{"formula": "bond cleavage in AlH(CH3)2* yielding Al(CH3)2* and H* on the Al/Ni-terminated (110) facet of NiAl decorated with Ni adatoms at 22.4 nm⁻²", "case": "0.94 nm² surface supercell", "xc": "harmonic transition-state theory on rev-vdW-DF2", "remark": "this method missed its lab check on clean surfaces' barriers; an adsorbed state may be short-lived", "log10 of the backward rate constant in site⁻¹ s⁻¹ at 300 °C and unit coverages": 9.1}
{"formula": "oxygen interstitial near the interface between monoclinic HfO2(001) and amorphous SiO2", "case": "5.4 Å into the amorphous SiO2 from interface 2, bonded to 2 Si at charge 0, bonded to 2 Si at charge -2, Fermi level at the VBM of monoclinic HfO2, against O2 molecules", "xc": "HSE06", "remark": "one site in one model; the defect moves or rebonds away from this site; not checked against measurements", "ΔH_f (q = 0) [eV]": 1.95, "ΔH_f (q = -1) [eV]": 4.59}
{"formula": "amorphous In-Zn oxide (In:Zn = 1:2)", "case": "O atom (bonded to 2 In and 1 Zn; 3.77 Å from the defect) at an O vacancy with two H 4.3 Å away (charge 0; as two H on metals; the missing O was bonded to 4 In; the metals nearest to the vacant site are In at 2.2 Å, In at 2.7 Å, In at 2.7 Å, In at 2.9 Å and Zn at 3.0 Å)", "xc": "r2SCAN", "remark": "not checked against measurements; a learned potential made the glass; includes a lasting rearrangement of the glass; with the core hole its sign may differ", "ΔE_B(O 1s, initial state) with respect to the pristine-film O average [eV]": -0.61, "defect-induced initial-state shift in the O 1s binding energy of the same atom [eV]": -0.15}
{"formula": "ZrSiO4", "sg": "I41/amd", "case": "N on O's site, charge +3, spin 1, about C1 symmetry, nucleus: Si with 4 O at 1.58 to 1.77 Å, 2.41 Å from the atom with the most spin", "xc": "r²SCAN on HSE06 geometries", "remark": "this charge is never the stable one; a lower, rearranged state exists; the isotropic part lacks core polarization", "²⁹Si isotropic hyperfine coupling constant [MHz]": -23.1, "²⁹Si anisotropic hyperfine parameter b (with A∥ = a + 2b) [MHz]": -2.37}
{"formula": "pre-reactive complex for the protonolysis reaction Ni(OH)Cl + H2O → Ni(OH)2 + HCl in the gas phase", "case": "triplet spin state", "xc": "ωB97M-V//ωB97X-D3(BJ)", "remark": "not checked against measurements", "H(298 K) − ΣH(free reactants, 298 K) [kJ mol⁻¹]": -76.1}
{"formula": "α-Al2O3", "sg": "R-3c", "case": "Ca on Al's site next to Hf on Al's site, charge 0, atom: Hf with 6 O at 2.01 to 2.06 Å, part of the defect", "xc": "HSE06 ΔSCF on r²SCAN geometries", "remark": "such values missed their lab check, which had only other elements; the frozen core may make Hf's shifts 10 to 20% too large", "Hf 4f XPS chemical shift vs. Hf on the Al site (q = +1) [eV]": -0.68}
{"formula": "monoclinic hafnium dioxide", "case": "Ca_Hf-H_i associate, μ_tot(q = +1) = 0 μB, μ_tot(q = 0) = 1 μB, q = 0 in a metastable atomic configuration", "xc": "HSE06", "remark": "one charge is never the lowest (negative U); the host also self-traps holes; such energies were too low in their lab check", "vertical optical transition energy for hole ionization at q = +1 [eV]": 5.48}
{"formula": "reaction Al(N(CH3)2)3* → Al(N(CH3)2)2* + N(CH3)2* on Al-terminated θ-CuAl2(001) precovered with 2.2 dmap per nm²", "case": "1.83 nm² cell, dmap: 1-dimethylamino-2-propoxide", "xc": "rev-vdW-DF2", "remark": "this method missed its lab check on clean surfaces' barriers; the surface itself rearranges; the layer rearranges into a higher form than its reference, and a lower one may exist; any barrier to entering the layer is left out", "E_a,app (from the gas-phase reactant) [eV]": -0.10}
{"formula": "alpha-quartz germanium oxide", "sg": "P3121", "case": "V_O-H_i associate, charge +1, C1 symmetry, local vibrational mode: the highest of 4, mainly a stretch of O-H", "xc": "RPBE at r²SCAN's lattice", "remark": "rough, as the stretch pulls hard on its neighbours", "harmonic vibrational frequency [cm-1]": 3157}
{"formula": "Ru1 Ti1", "sg": "Pm-3m", "case": "O_i diffusion", "xc": "RPBE on rescaled r²SCAN geometries", "remark": "not checked against measurements", "classical energy barrier to three-dimensional migration (no ZPE) [eV]": 1.59, "3D diffusion barrier with r2SCAN zero-point correction [eV]": 1.59}
{"formula": "bare β-Ga2O3(010)", "case": "band of the skeletal bend at Mo bonded to Cl and four O (mixed with the skeletal bend at Ga bonded to Cl and three O; one mode per cell) at the reacting site after the step MoO2Cl2 → MoO2Cl* + Cl*, 1.4 nm² cell", "xc": "PBEsol", "remark": "such values missed their lab check in r2SCAN+rVV10; other bonds also changed, which the equation doesn't show; the product may have lower forms; less sure, as it couples to atoms that were held", "harmonic frequency [cm-1]": 431}
{"formula": "clean monoclinic ZrO2(-111) slab", "case": "C atom (bonded to 3 H and N; C-N 1.45 Å; one of 7 alike) of intact adsorbed Zr(NMe2)4, 0.75 nm⁻² coverage", "xc": "PBEsol ΔSCF on r²SCAN+rVV10 geometries", "remark": "not checked against measurements; at best metastable, as a reacted form is lower", "C 1s CLS relative to gas-phase Zr(NMe2)4 reference (C bonded to 3 H and N, mean over 8 atoms) [eV]": -0.38}
{"formula": "amorphous gallium-zinc oxide (1:5 Ga:Zn)", "case": "O atom (bonded to 4 Zn; 3.33 Å from the defect) at interstitial H (charge -1; as a hydroxyl; nearest metals Zn at 2.5 Å, Zn at 2.6 Å, Zn at 2.7 Å, Zn at 2.8 Å and Zn at 2.9 Å)", "xc": "r2SCAN", "remark": "not checked against measurements; a learned potential made the glass; metals trap two of the electrons, and in HSE06 such forms are almost never as stable as charge +1; includes a lasting rearrangement of the glass; without the cell's charged background, about 0.2 eV higher per unit of positive charge; with the core hole its sign may differ", "ΔE_B(O 1s, initial state) with respect to the pristine-film O average [eV]": -0.27, "defect-induced initial-state shift in the O 1s binding energy of the same atom [eV]": -0.43}
{"formula": "gas-phase abstraction Cu(P(CH3)3)Cp + H → Cu(P(CH2)(CH3)2)Cp + H2", "xc": "transition-state theory with Eckart tunneling on ωB97M-V//ωB97X-D3(BJ)", "remark": "not checked against measurements", "common logarithm of the high-pressure limiting rate coefficient in cm³ molecule⁻¹ s⁻¹ at 100 °C": -15.4, "common logarithm of the high-pressure limiting rate coefficient in cm³ molecule⁻¹ s⁻¹ at 200 °C": -14.5, "common logarithm of the high-pressure limiting rate coefficient in cm³ molecule⁻¹ s⁻¹ at 300 °C": -13.8, "common logarithm of the high-pressure limiting rate coefficient in cm³ molecule⁻¹ s⁻¹ at 400 °C": -13.3}
{"formula": "transfer of one hydrogen atom from HCOOH* to the surface, leaving HCOO*, on Ir(111) initially covered with 1.2 EtCp groups/nm²", "case": "1.61 nm² surface supercell", "xc": "harmonic transition-state theory on optB88-vdW//rev-vdW-DF2", "remark": "the same calculation in rev-vdW-DF2 missed its lab check on clean surfaces' barriers", "log10(k_1/s⁻¹), forward step, T = 200 °C": 12.4, "log10(k_1/s⁻¹), forward step, T = 300 °C": 12.5, "log10(k_1/s⁻¹), forward step, T = 400 °C": 12.6, "log10 of the backward rate constant in site⁻¹ s⁻¹ at 300 °C and unit coverages": 7.3}
{"formula": "a-InGaZnO (In:Ga:Zn = 2:3:1)", "case": "O atom (neighbours Ga at 1.88 Å (which has 5 O), Ga at 1.88 Å (4 O), In at 2.15 Å (6 O), Zn at 2.33 Å (5 O)), quenched structure 6, no defects", "xc": "r2SCAN", "remark": "not checked against measurements; a learned potential made the glass", "ΔE_B(O 1s, initial state) with respect to the pristine-film O average [eV]": 0.61}
{"formula": "the aqueous cleavage of the Zr-O bond of Zr(OSiH3)2(OH)-OSiH3 (a cluster model of a silicate of Zr) by HF2⁻", "case": "3 further explicit waters, etchant at 1 mol/L, a path on which the metal first binds the new group", "xc": "ωB97M-V/C-PCM//B3LYP-D4", "remark": "this method missed its lab check; includes the metal's uptake of water; the metal may hold too few waters; forms with a further bridge, which can be much lower, were left out", "Gibbs free energy of the third intermediate (bond intact, new non-water ligand on the metal) relative to the separated reactants at 25 °C [kJ mol⁻¹]": -97.3, "ΔG‡ of TS4 (Zr–O bond scission) measured from the separated reactants at 25 °C [kJ mol⁻¹]": -55.2, "G(product complex) − G(separated reactants) at 25 °C [kJ mol⁻¹]": -96.7}
{"formula": "divanadium nitride", "sg": "P-31m", "case": "Ti_V", "xc": "optB86b-vdW on r²SCAN geometries", "remark": "not checked against measurements", "defect formation energy of dissolved Ti, chemical potentials fixed by bulk Ti and bulk V [eV]": -0.56}
{"formula": "diamond-cubic Ge", "sg": "Fd-3m", "case": "Ag on Ge's site, in its lowest form at each charge", "xc": "HSE06", "remark": "the spin is unsure", "transition level ε(-1/0) measured from the VBM [eV]": 0.32, "pressure coefficient of the energy separation from the VBM up to the (0/-1) level [meV/GPa]": -6, "d[E_C − ε(0/-1)]/dP [meV/GPa]": 57, "lab value": "Ge (Fd-3m): defect level above the valence band = 0.13 eV (for Ag, acceptor, first of three levels)"}
{"formula": "gaseous MgEt(OH)", "case": "name: ethyl(hydroxo)magnesium", "xc": "binary-encounter-Bethe (BEB) theory on G0W0 levels//ωB97X-D3(BJ)", "remark": "not checked against measurements", "electron energy at which the ionization cross section peaks [eV]": 70}
{"formula": "nickel disilicide", "sg": "Fm-3m", "case": "vacancy-mediated Sc diffusion, from substitutional Sc on the Ni sublattice plus an Ni vacancy, the most stable pair having Sc on an Si site", "xc": "optB86b-vdW on r²SCAN geometries", "remark": "not checked against measurements; the host rearranges differently round the pair and the lone vacancy", "vacancy–solute binding energy, positive for attraction [eV]": 1.68}
{"formula": "(2×2)-O/Ru(0001) (0.25 ML, hcp hollow)", "case": "surface Ru atom (bonded to H and 9 Ru, and to Si of the adsorbate; 1.2 Å below the adsorbate-free surface's top heavy atom) beside intact adsorbed SiH2(NMe2)2, 0.99 nm⁻² coverage", "xc": "r²SCAN on r²SCAN+rVV10 geometries", "remark": "at best metastable, as a reacted form is lower; a bond of the surface opens", "ground-state Bader charge of Ru [e]": -0.03, "Ru Bader charge (core-hole state, incl. hole charge) [e]": -0.33}
{"formula": "4H-SiC", "sg": "P63mc", "case": "S on C's site next to vanadium (V, which isn't a vacancy) on Si's site, 4H polytype, charge +2, spin 1/2, on the quasi-cubic site of C and the quasi-cubic site of Si, about Cs symmetry, nucleus: V with 4 C at 1.88 to 2.33 Å, 1 S at 2.38 Å and 1 Si at 2.61 Å, part of the defect and with the most spin", "xc": "DD-PBE0 on HSE06 geometries", "remark": "not checked against measurements", "⁵¹V quadrupolar coupling constant [MHz]": 6.82}
{"formula": "non-crystalline In2O3", "case": "O atom (bonded to 4 In; 3.79 Å from the defect) at two interstitial H from a split H2 (charge 0; as one H on metal and a hydroxyl; the metals nearest to either H are In at 1.7 Å, In at 2.7 Å, In at 2.8 Å, In at 2.9 Å and In at 3.2 Å)", "xc": "r2SCAN", "remark": "such values missed their lab check; a learned potential made the glass; includes a lasting rearrangement of the glass; the sign means little, as η is near 1", "¹⁷O NMR quadrupolar coupling parameter C_Q [MHz]": -2.43, "EFG asymmetry parameter η": 0.91}